{"compound": "Cd2Ge2As3N", "space_group": "C2, No. 5", "system": "partner: MgO(001), face: (0 0 1)", "method": "r2SCAN+rVV10", "work of adhesion to the MgO(001) surface from r2SCAN with the rVV10 van der Waals correction [J/m2]": 0.45, "r2SCAN+rVV10 wetting ratio with MgO(001)": 0.24}
{"compound": "NiAs-type IrSb", "system": "partner: MgO(001), face: (1 0 1)", "method": "r2SCAN+rVV10", "work of adhesion to the MgO(001) surface from r2SCAN with the rVV10 van der Waals correction [J/m2]": 1.23, "r2SCAN+rVV10 wetting ratio with MgO(001)": 0.38}
{"compound": "Zr5Sn3C", "space_group": "P63/mcm, No. 193", "method": "r2SCAN+rVV10", "work of adhesion to the MgO(001) surface from r2SCAN with the rVV10 van der Waals correction [J/m2]": 0.90}
{"compound": "Ti5VC3", "space_group": "C2/m, No. 12", "method": "r2SCAN+rVV10", "work of adhesion to the MgO(001) surface from r2SCAN with the rVV10 van der Waals correction [J/m2]": 1.31, "r2SCAN+rVV10 wetting ratio with MgO(001)": 0.21}
{"compound": "Cu2Al3", "space_group": "P-3m1, No. 164", "method": "r2SCAN+rVV10", "work of adhesion to the MgO(001) surface from r2SCAN with the rVV10 van der Waals correction [J/m2]": 1.19}
{"compound": "TiTaC2", "space_group": "P4/mmm, No. 123", "method": "r2SCAN+rVV10", "work of adhesion to the MgO(001) surface from r2SCAN with the rVV10 van der Waals correction [J/m2]": 2.48}
{"compound": "Th2Ge", "space_group": "I4/mcm", "method": "r2SCAN+rVV10", "work of adhesion to the MgO(001) surface from r2SCAN with the rVV10 van der Waals correction [J/m2]": 0.98, "specific interfacial energy σ with the (001) face of MgO calculated using r2SCAN+rVV10 [J/m2]": 1.99, "r2SCAN+rVV10 wetting ratio with MgO(001)": 0.29}
{"compound": "VPd2", "space_group": "Immm", "method": "r2SCAN+rVV10", "work of adhesion to the MgO(001) surface from r2SCAN with the rVV10 van der Waals correction [J/m2]": 0.83, "specific interfacial energy σ with the (001) face of MgO calculated using r2SCAN+rVV10 [J/m2]": 2.66, "r2SCAN+rVV10 wetting ratio with MgO(001)": 0.19}